Calculated properties

Sc₂H₂S (space group P3̄m1, trigonal); r2SCAN meta-GGA; room-temperature resistivity 14.7 μΩ·cm
zirconium silicon selenide (space group P4/nmm, tetragonal); DFT (PBEsol); room-temperature resistivity 21.0 μΩ·cm